First-principles data

## InAl7N8 (Cm), Mo substitutional on Al, chemically ordered alloy, 4b site, 4 N neighbors, mean bond length 1.90 Å
DD-RSH-CAM results
distance from the Mo atom to its nearest neighbour, N (charge +3): 1.83 Å
displacement of the Mo atom from the lattice site (charge +3): 0.04 Å
distance from the Mo atom to its nearest neighbour, N (charge +2): 1.88 Å
displacement of the Mo atom from the lattice site (charge +2): 0.07 Å
distance from the Mo atom to its nearest neighbour, N (charge +1): 1.98 Å
displacement of the Mo atom from the lattice site (charge +1): 0.13 Å